Computed values

Calculations on monoclinic intermetallic CoAgRu<sub>6</sub> (No. 10) with r2SCAN meta-GGA yield a net moment of 0.26 μB per atom.

Calculations on TmMn2Ge2 (I4/mmm) (+3% biaxial strain in the (110) plane, other dimensions held) with rMS-RPBEl yield a net moment of 1.22 μB per atom.

With rVV10+SOC, we obtain for tetragonal intermetallic Ni<sub>6</sub>AgAu (No. 123) (ferromagnetic order) a net moment of 0.38 μB per atom.

Calculations on trigonal cesium sodium vanadium iodide (Cs<sub>2</sub>NaVI<sub>6</sub>) (No. 164) with HSE06 hybrid DFT yield a net moment of 0.20 μB per atom.

With r2SCAN+SOC, we obtain for molysite (iron trichloride) (remark: not the ground state) a net moment of 1.25 μB per atom.

With r2SCAN meta-GGA, we obtain for tetragonal intermetallic Fe<sub>7</sub>Sn (No. 139) a net moment of 2.29 μB per atom.

With HISS, we obtain for hexagonal intermetallic NpAlGa (No. 191) ((0001)-plane biaxial strain: +3.6%, cell clamped out of plane) a net moment of 1.40 μB per atom.

Calculations on monoclinic cadmium manganese selenide (CdMnSe<sub>2</sub>) (No. 8) ((001)-plane biaxial strain: +1.6%, cell clamped out of plane) with r2SCAN meta-GGA yield a net moment of 0.00 μB per atom.

With r2SCAN meta-GGA, we obtain for orthorhombic intermetallic CuCo<sub>5</sub> (No. 65) ((100) biaxial strain, ε = +1.5%) a net moment of 1.55 μB per atom.

Calculations on tetragonal Cr<sub>2</sub>Sc<sub>2</sub>Ba<sub>3</sub>As<sub>2</sub>O<sub>5</sub> (No. 139) with DFT (PBEsol) yield a net moment of 0.00 μB per atom.

Calculations on orthorhombic palladium iron boride (PdFe<sub>2</sub>B) (No. 63) with GAM yield a net moment of 1.30 μB per atom.

Calculations on cubic intermetallic TiReFe<sub>4</sub> (No. 216) (cell parameters taken from TiMnFe<sub>4</sub>) with vdW-DF2 yield a net moment of 0.94 μB per atom.